Simulation summary

diamond cubic Si in Fd-3m, point defect Fe(i), neutral charge state, spin magnetic moment 2 μB
functional: HSE06 (partly with r2SCAN force constants) + T-matrix and Boltzmann transport
remark: the same calculation in r2SCAN missed its lab check; leaves out scattering by the defect's spin or reorientation; from a small supercell, whose images affect the defect strongly
threshold defect concentration (lowering the lattice thermal conductivity at 300 K by 10%): 7.8e+18 cm⁻³
threshold defect concentration (lowering the lattice thermal conductivity at 300 K by 50%): 1.4e+20 cm⁻³

3C-SiC in F-43m, point defect Au(i), defect charge +1, carrier-phonon scattering not included
functional: HSE06 (partly with r2SCAN force constants) + T-matrix and Boltzmann transport
remark: the same calculation in r2SCAN missed its lab check on dopants that give free carriers; the defect's scattering is probably a little low; from a small supercell, whose images affect the defect strongly
threshold defect concentration (lowering the lattice thermal conductivity at 300 K by 10%): 1.5e+18 cm⁻³
threshold defect concentration (lowering the lattice thermal conductivity at 300 K by 50%): 2.3e+19 cm⁻³

w-AlN, point defect Sn(Al), direction-averaged, defect charge -1, carrier-phonon scattering not included
functional: PBEsol (partly with r2SCAN force constants) + T-matrix and Boltzmann transport
remark: the same calculation in r2SCAN missed its lab check on dopants that give free carriers; the defect's scattering is probably a little low
threshold defect concentration (lowering the lattice thermal conductivity at 300 K by 10%): 1.6e+18 cm⁻³
threshold defect concentration (lowering the lattice thermal conductivity at 300 K by 50%): 2.9e+19 cm⁻³

beta-Si3N4 in P63/m, Ti on Si's site, neutral, averaged over directions
functional: HSE06 (partly with r2SCAN force constants) + T-matrix and Boltzmann transport
remark: the same calculation in r2SCAN missed its lab check; this method makes the pure crystal's conductivity far too high; a defect's relative effect may be much too large
threshold defect concentration (lowering the lattice thermal conductivity at 300 K by 10%): 7.8e+18 cm⁻³
threshold defect concentration (lowering the lattice thermal conductivity at 300 K by 50%): 1.2e+20 cm⁻³

zinc-blende GaAs in F-43m, point defect Sb(Ga), charge state +1, 1 unpaired electron, free-carrier scattering neglected
functional: r2SCAN + T-matrix and Boltzmann transport
remark: this method missed its lab check on dopants that give free carriers; the defect's scattering is probably a little low; leaves out scattering by the defect's spin or reorientation
threshold defect concentration (lowering the lattice thermal conductivity at 300 K by 10%): 2.9e+18 cm⁻³
threshold defect concentration (lowering the lattice thermal conductivity at 300 K by 50%): 7.9e+19 cm⁻³

cubic BAs, point defect Ni(i), neutral charge state
functional: r2SCAN + T-matrix and Boltzmann transport
remark: this method missed its lab check; rough, as an atom is too loosely held to be harmonic
threshold defect concentration (lowering the lattice thermal conductivity at 300 K by 10%): 1.3e+18 cm⁻³
threshold defect concentration (lowering the lattice thermal conductivity at 300 K by 50%): 1.4e+19 cm⁻³

wurtzite GaN, point defect Co(Ga), orientation-averaged, defect charge -1, spin moment 3 μB, neglecting scattering by free electrons and holes
functional: PBEsol (partly with r2SCAN force constants) + T-matrix and Boltzmann transport
remark: the same calculation in r2SCAN missed its lab check on dopants that give free carriers; the defect's scattering is probably a little low; leaves out scattering by the defect's spin or reorientation
threshold defect concentration (lowering the lattice thermal conductivity at 300 K by 10%): 2.9e+19 cm⁻³
threshold defect concentration (lowering the lattice thermal conductivity at 300 K by 50%): 4.6e+20 cm⁻³

zinc-blende AlSb, point defect Si(Sb), defect charge -1, carrier-phonon scattering not included
functional: PBEsol (partly with r2SCAN force constants) + T-matrix and Boltzmann transport
remark: the same calculation in r2SCAN missed its lab check on dopants that give free carriers; the defect's scattering is probably a little low
threshold defect concentration (lowering the lattice thermal conductivity at 300 K by 10%): 1.4e+19 cm⁻³
threshold defect concentration (lowering the lattice thermal conductivity at 300 K by 50%): 2.4e+20 cm⁻³

zinc-blende InAs, point defect N(As), neutral charge state
functional: PBEsol (partly with r2SCAN force constants) + T-matrix and Boltzmann transport
remark: the same calculation in r2SCAN missed its lab check; the host's gap nearly or wholly closes in this functional
threshold defect concentration (lowering the lattice thermal conductivity at 300 K by 10%): 2.7e+19 cm⁻³
threshold defect concentration (lowering the lattice thermal conductivity at 300 K by 50%): 5.6e+20 cm⁻³

ZnInGaO4 in R3m, Ge on Zn's site, ordered model, charge +2, no free-carrier scattering, averaged over directions
functional: PBEsol (partly with r2SCAN force constants) + T-matrix and Boltzmann transport
remark: the same calculation in r2SCAN missed its lab check on dopants that give free carriers; the defect's scattering is probably a little low; the real, disordered material conducts heat much less well
threshold defect concentration (lowering the lattice thermal conductivity at 300 K by 10%): 6.5e+19 cm⁻³

C in Fd-3m, point defect Bi(C), defect charge +1, carrier-phonon scattering not included
functional: PBEsol (partly with r2SCAN force constants) + T-matrix and Boltzmann transport
remark: the same calculation in r2SCAN missed its lab check on dopants that give free carriers; from a small supercell, whose images affect the defect strongly
threshold defect concentration (lowering the lattice thermal conductivity at 300 K by 10%): 1e+18 cm⁻³
threshold defect concentration (lowering the lattice thermal conductivity at 300 K by 50%): 1.6e+19 cm⁻³

β-Ga2O3 in C2/m, point defect Pt(Ga), octahedral Ga site, +1 charge state, free-carrier scattering neglected, directionally averaged
functional: HSE06 (partly with r2SCAN force constants) + T-matrix and Boltzmann transport
remark: the same calculation in r2SCAN missed its lab check on dopants that give free carriers; the defect's scattering is probably a little low
threshold defect concentration (lowering the lattice thermal conductivity at 300 K by 10%): 1.1e+20 cm⁻³

α-Al2O3 in R-3c, point defect Ni(i), orientation-averaged, defect charge +2, spin moment 2 μB, neglecting scattering by free electrons and holes
functional: PBEsol (partly with r2SCAN force constants) + T-matrix and Boltzmann transport
remark: the same calculation in r2SCAN missed its lab check on dopants that give free carriers; the defect's scattering is probably a little low; leaves out scattering by the defect's spin or reorientation
threshold defect concentration (lowering the lattice thermal conductivity at 300 K by 10%): 3.3e+19 cm⁻³
threshold defect concentration (lowering the lattice thermal conductivity at 300 K by 50%): 5.5e+20 cm⁻³

zinc-blende BP, point defect Cl(P), defect charge +2, carrier-phonon scattering not included
functional: HSE06 (partly with r2SCAN force constants) + T-matrix and Boltzmann transport
remark: the same calculation in r2SCAN missed its lab check on dopants that give free carriers; from a small supercell, whose images affect the defect strongly
threshold defect concentration (lowering the lattice thermal conductivity at 300 K by 10%): 1.9e+18 cm⁻³
threshold defect concentration (lowering the lattice thermal conductivity at 300 K by 50%): 3.9e+19 cm⁻³

zinc-blende GaP in F-43m, O on P's site, charge +1, no free-carrier scattering
functional: HSE06 (partly with r2SCAN force constants) + T-matrix and Boltzmann transport
remark: the same calculation in r2SCAN missed its lab check on dopants that give free carriers; the defect's scattering is probably a little low
threshold defect concentration (lowering the lattice thermal conductivity at 300 K by 10%): 9.5e+17 cm⁻³
threshold defect concentration (lowering the lattice thermal conductivity at 300 K by 50%): 2.7e+19 cm⁻³

zinc-blende InP in F-43m, point defect B(i), defect charge +1, carrier-phonon scattering not included
functional: PBEsol (partly with r2SCAN force constants) + T-matrix and Boltzmann transport
remark: the same calculation in r2SCAN missed its lab check on dopants that give free carriers; the defect's scattering is probably a little low
threshold defect concentration (lowering the lattice thermal conductivity at 300 K by 10%): 6.8e+17 cm⁻³
threshold defect concentration (lowering the lattice thermal conductivity at 300 K by 50%): 2.5e+19 cm⁻³